Computed values

At the DFT (PBEsol) level, orthorhombic BaPdS2 (#63) (-1% isotropic strain within the (001) plane) shows a calculated E_gap of 0.24 eV.

At the rev-vdW-DF2 level, rhombohedral TiBi2AlO6 (#146) shows a calculated E_gap of 0.00 eV.

At the r2SCAN0 level, CsRb2CdF5 (Immm) shows a calculated E_gap of 7.40 eV.

At the HSE12s level, LiLa2AgO2S2 (P-4m2) shows a calculated E_gap of 3.45 eV.

At the hybrid DFT (HSE06) level, orthorhombic TaVO4 (#26) (remark: doubtful) shows a calculated E_gap of 2.81 eV.

According to DFT (PBEsol), orthorhombic Al2TiO5 (#58) (+3% (010) biaxial strain, out-of-plane dimension fixed) has a calculated E_gap of 3.60 eV.

According to DFT (LDA), Y5NiTe4 (I4/m) has a calculated E_gap of 0.00 eV.

At the hybrid DFT (HSE06) level, monoclinic Zr4C2NO (#10) shows a calculated E_gap of 0.00 eV.

At the B1WC level, RaAs2O6 (P-31m) (+2.4% uniaxial strain along [1-100], other dimensions held) shows a calculated E_gap of 4.70 eV.

According to hybrid DFT (HSE06), Cr4Co2CAs (P-3m1) (on the lattice of Cr4Zn2CAs) has a calculated E_gap of 0.00 eV.

According to sX-LDA, monoclinic Au2CO3 (#11) has a calculated E_gap of 1.44 eV.

According to DFT (r2SCAN), rhombohedral ZnSiCl6 (#148) has a calculated E_gap of 2.90 eV.

According to SCAN, trigonal PbGeSi (#164) (-1.2% isotropic strain within the (0001) plane) has a calculated E_gap of 0.00 eV.

According to DFT (PBEsol), trigonal Cs3H2F (#164) has a calculated E_gap of 2.62 eV.

At the DFT (LDA) level, Ag6ZnGa (P4/mmm) shows a calculated E_gap of 0.00 eV.

At the hybrid DFT (HSE06) level, chalcopyrite ZnSiP2 (I-42d) (-1.6% biaxial strain in the (001) plane) shows a calculated E_gap of 2.10 eV. In the lab, unstrained ZnSiP2 (chalcopyrite, I-42d) shows a band gap of 2.07 eV (pseudodirect).